- Fe3CoMnNi (P4mm), biaxial ε∥ = +1.6%, (001) plane: optB86b-vdW average DOS within approximately ±0.2 eV of the Fermi level 1.381 states/eV per atom, spin polarization around the Fermi energy -23.28 %, maximum local spin moment 2.683 Bohr magnetons
- NbPt5Pd2 (I4/mmm), constrained to the NbPt5Cu2 lattice: DFT (PBEsol) average DOS within approximately ±0.2 eV of the Fermi level 0.843 states/eV per atom
- Zr6FeGaSn (P-6), biaxially strained by -3% in the (0001) plane, cell otherwise fixed: LAK average DOS within approximately ±0.2 eV of the Fermi level 1.022 states/eV per atom
- 1T-titanium diselenide, +1.5% strain along [11-20], no Poisson relaxation: r²SCAN+D3(BJ) average DOS within approximately ±0.2 eV of the Fermi level 0.211 states/eV per atom, average Fermi velocity 3.014 10⁵ m/s, E_strained − E_unstrained 1.609 meV per atom, uniaxial normal stress (compression negative) 1.790 GPa
- Ti5MoRh4 (P4/mmm): DFT (PBEsol) average DOS within approximately ±0.2 eV of the Fermi level 0.894 states/eV per atom
- Fe7Ni (Pmmm): PBEsol+SOC average DOS within approximately ±0.2 eV of the Fermi level 0.999 states/eV per atom, maximum local spin moment 2.666 Bohr magnetons, max. abs. orbital moment on a single atom 0.066 Bohr magnetons
- Hf2MnIn (P4/mmm): vdW-DF2 average DOS within approximately ±0.2 eV of the Fermi level 0.544 states/eV per atom, average Fermi velocity 3.317 10⁵ m/s
- CaLa2Zn6 (P6/mmm): DFT (PBEsol) average DOS within approximately ±0.2 eV of the Fermi level 0.787 states/eV per atom
- BaAg2As2 (I4/mmm): DFT (PBEsol) average DOS within approximately ±0.2 eV of the Fermi level 0.406 states/eV per atom
- A15 Ta3Sn: M06-SX average DOS within approximately ±0.2 eV of the Fermi level 0.505 states/eV per atom
- Ca3BiO6 (R-3), constrained to the Sr3BiO6 lattice: OFR2 average DOS within approximately ±0.2 eV of the Fermi level 1.489 states/eV per atom
- LaLu5IrS2 (Amm2): DFT (PBEsol) average DOS within approximately ±0.2 eV of the Fermi level 0.861 states/eV per atom
- MgSc2Ir (P4/mmm), biaxially strained by +1% in the (110) plane, cell otherwise fixed: OFR2 average DOS within approximately ±0.2 eV of the Fermi level 0.585 states/eV per atom, average Fermi velocity 3.980 10⁵ m/s, E_strained − E_unstrained 1.809 meV per atom, mean biaxial stress (tension positive) 1.594 GPa
- L12 Pt3In, +1.6% strain along [110], no Poisson relaxation: DFT-LDA average DOS within approximately ±0.2 eV of the Fermi level 0.748 states/eV per atom, average Fermi velocity 3.971 10⁵ m/s, E_strained − E_unstrained 4.395 meV per atom, uniaxial normal stress (compression negative) 5.144 GPa
- Cu2Ni3Sn2 (Cm): r²SCAN-L average DOS within approximately ±0.2 eV of the Fermi level 0.635 states/eV per atom
- SrEu4Ag5 (P4/mmm), constrained to the SrCa4Ag5 lattice: HSE06 hybrid DFT (remark: doubtful) average DOS within approximately ±0.2 eV of the Fermi level 0.585 states/eV per atom
- LaIrCoSi2 (I-4m2): r2SCAN meta-GGA average DOS within approximately ±0.2 eV of the Fermi level 0.404 states/eV per atom
- HfV2N2 (Immm): HSE06 hybrid DFT average DOS within approximately ±0.2 eV of the Fermi level 0.432 states/eV per atom, GH 137.4 GPa, E_Hill 349.0 GPa, Voigt-Reuss-Hill Poisson ratio ν_VRH 0.270, longitudinal wave speed cL in a polycrystal 6.954 km s⁻¹, isotropic aggregate VS 3.902 km s⁻¹
- Nb4W2Mo3 (P-3m1), biaxial ε∥ = +0.5%, (0001) plane: r2SCAN meta-GGA (remark: doubtful) average DOS within approximately ±0.2 eV of the Fermi level 0.555 states/eV per atom
- HfNi2Al5 (I4/mmm): BLYP average DOS within approximately ±0.2 eV of the Fermi level 0.325 states/eV per atom
- manganese (P6_3/mmc): DFT-LDA average DOS within approximately ±0.2 eV of the Fermi level 1.196 states/eV per atom, average Fermi velocity 3.025 10⁵ m/s
- h-TiAl2, under +2.25% shear between [001] and [010]: r2SCAN meta-GGA average DOS within approximately ±0.2 eV of the Fermi level 0.405 states/eV per atom, E_strained − E_unstrained 2.692 meV per atom, shearing stress 2.452 GPa
- TiMo4In (F-43m), on the lattice of TiFe4In: DFT (PBEsol) average DOS within approximately ±0.2 eV of the Fermi level 0.653 states/eV per atom, GH 151.0 GPa, E_Hill 413.6 GPa, C11 695.0 GPa, C12 445.7 GPa, C44 171.6 GPa
- Co2Sn3 (P63/mmc): BEEF-vdW average DOS within approximately ±0.2 eV of the Fermi level 0.748 states/eV per atom
- TaCo5Al4 (P4/mmm): DFT (PBEsol) average DOS within approximately ±0.2 eV of the Fermi level 0.414 states/eV per atom
- Y6PdIn2 (P-62m), under +1.2% shear between [1-100] and [11-20]: r2SCAN meta-GGA average DOS within approximately ±0.2 eV of the Fermi level 1.374 states/eV per atom, E_strained − E_unstrained 0.295 meV per atom, shearing stress 0.287 GPa
- Hf3B2 (P4/mbm): DFT (PBEsol) average DOS within approximately ±0.2 eV of the Fermi level 0.920 states/eV per atom, GH 99.96 GPa, E_Hill 251.2 GPa, C11 301.4 GPa, C12 102.9 GPa, C13 120.1 GPa
- TiMoAs2 (Pmc2_1): r2SCAN meta-GGA average DOS within approximately ±0.2 eV of the Fermi level 0.406 states/eV per atom
- TaMoCo (I4mm): r²SCAN-L average DOS within approximately ±0.2 eV of the Fermi level 0.866 states/eV per atom, average Fermi velocity 3.136 10⁵ m/s, spin polarization around the Fermi energy 22.53 %, maximum local spin moment 1.525 Bohr magnetons
- VRh (Cmmm), [010] axis strained uniaxially by -2.25%: vdW-DF3-opt2 average DOS within approximately ±0.2 eV of the Fermi level 0.821 states/eV per atom, average Fermi velocity 2.690 10⁵ m/s
- HfNbF6 (Fm-3m): SCAN (remark: doubtful: a missing or small moment may come from starting with too little spin, or none) average DOS within approximately ±0.2 eV of the Fermi level 1.334 states/eV per atom
- Hf3Nb3Ge2Si (P-62m), constrained to the Ti3Nb3Ge2Si lattice: DFT-LDA average DOS within approximately ±0.2 eV of the Fermi level 0.487 states/eV per atom